solid Mg2(thd)2(dmamp)2, molecular crystal, space group P-1, 1 formula unit per primitive cell; rev-vdW-DF2; mean r(Mg–O): 1.993 Å; mean r(Mg–N): 2.254 Å; mean bridged Mg-Mg distance: 3.040 Å; shortest intermolecular H···H distance: 2.25 Å; shortest intermolecular C···C distance: 3.43 Å; shortest intermolecular carbon–hydrogen contact distance: 2.91 Å